{"formula": "orthorhombic Mg4LaCa", "sg": "Immm", "xc": "vdW-DF-C09", "formation energy [eV per atom]": -0.06}